We ran HSE06-D3(BJ)//r²SCAN+rVV10 on the reaction O-ZrCl(OH)2* + H2O → O-Zr(OH)3* + HCl (co-reactant's ligand exchange; following O-H* + ZrCl4 → O-ZrCl3* + HCl and then O-ZrCl3* + H2O → O-ZrCl2(OH)* + HCl and then O-ZrCl2(OH)* + H2O → O-ZrCl(OH)2* + HCl; the grafted Zr is bonded to one O and one OH of the surface) on α-cristobalite SiO2(101) slab with 4.9 single Si–OH groups per square nanometer of surface (1.63 nm² cell) (remark: r2SCAN+rVV10 missed its lab check on barriers; the saddle may be that of another motion) and found that its transition-state energy above the adsorbed reactants is 0.83 eV, its energy of the transition state with respect to the infinitely separated reactants is 0.15 eV, its backward activation energy from the adsorbed product complex is 0.09 eV and its overall barrier for reaction and desorption, taken as the largest uphill energy difference from any earlier to any later state is 1.11 eV.
When the reaction GeH3SiH3(g) + H* → GeH3* + SiH4(g) (exchange with a surface group; the molecule's Ge atom gives one of its own H atoms to the leaving group, and takes the surface's) at a surface Si atom on hydrogen-terminated Si(110) surface (1.25 nm² cell) is calculated with HSE06-D3(BJ)//r²SCAN+rVV10 with a CCSD(T) cluster correction (remark: not checked against measurements; the saddle covers only part of the step), the transition-state energy above the adsorbed reactants is 1.58 eV, the energy of the transition state with respect to the infinitely separated reactants is 1.27 eV, the backward activation energy from the adsorbed product complex is 1.80 eV and the overall barrier for reaction and desorption, taken as the largest uphill energy difference from any earlier to any later state is 1.58 eV.
When the reaction N-SiH2(NEt2)* + NH2 → N-SiH2(NH2)* + NEt2 (ligand's substitution by a radical; following N-H* + SiH2(NEt2)2 → N-SiH2(NEt2)* + HNEt2; the grafted Si is bonded to one NH of the surface) on β-Si3N4(0001) terminated with 6.0 NH2 and 6.0 NH groups per nm² (1.50 nm² cell) is calculated with RPBE//r²SCAN+rVV10 (remark: not checked against measurements), the barrier height with respect to the start of the path is 0.45 eV, the TS energy vs. separated reactants is 0.45 eV, the backward barrier from the adsorbed products is 1.07 eV and the energetic span of the reaction path, desorption included (largest rise from any state to a later one) is 0.45 eV.